DFT results

Formula; Space group; System; Functional; Result; experiment
Ag2 In1 Sb2 Sn1; R3m, No. 160; -2.25% uniaxial strain along [0001]; DFT-PBEsol; theoretical E_gap 0.0 eV; -
Ga2O3; Pbcn; +1% biaxial strain in the (100) plane; DFT-PBEsol; "softest optical mode frequency at q = 0 (negative if unstable) 131.2 cm⁻¹; mean electronic dielectric constant ε∞ 4.734; direction-averaged n(0) 2.176"; unstrained Ga2O3 (C2/m): electronic permittivity 3.7 (from n squared), refractive index 1.92 (at 589 nm)
O4 Pt1 Ru1; Cmmm, No. 65; -2.4% biaxial strain in the (001) plane; DFT-r2SCAN; "largest Ru–ligand distance in the first coordination shell 1.976 Å; lattice strain perpendicular to the (001) planes 1.742 %"; -
Cl4 Ti2 Zn1; C2/m, No. 12; at 2 GPa; r²SCAN+rVV10; "unit cell dimension a 16.48 Å; unit cell dimension b 3.151 Å; c-axis lattice parameter 5.778 Å; crystallographic density Dx 3.353 g/cm^3; average nearest-neighbour interatomic distance 2.543 Å; mean Zn-site bond distance (CN = 10) 3.411 Å"; -
ordered KBr0.2I0.8; I4/mmm, No. 139; -; DFT-HSE06; theoretical Eg^dir 4.908 eV; -
Ge1 Mg2 O8 Si2; C2, No. 5; -; DFT-PBEsol; average volume per atom 9 Å^3/atom; -
Cl2 Ga1 I1; C2/m, No. 12; at 6 GPa; HSE06+D3; "largest I–ligand distance in the first coordination shell 2.437 Å; volume strain εV -30.59 %"; -
Cd1 Ge1 O4 Pb1; Pmc21, No. 26; +0.8% biaxial strain in the (100) plane; DFT-HSE06; "elastic strain energy 0.777 meV atom⁻¹; mean in-plane stress σ∥ (positive = tensile) 1.110 GPa"; -
Ba1 Ge1 In4 Si2; P4/mmm, No. 123; -; DFT-PBEsol; compression modulus 46 GPa; -
Sc2NiPtSb2; P-4m2; -; DFT-r2SCAN; average volume per atom 20 Å^3/atom; -
HfRu2B2; I4/mmm; at 8 GPa; DFT-PBEsol; softest optical mode frequency at q = 0 (negative if unstable) 132.2 cm⁻¹; -
Zn4Si3GeN8; P1; at 1.5 GPa; DFT-PBEsol; theoretical Eg^dir 3.140 eV; -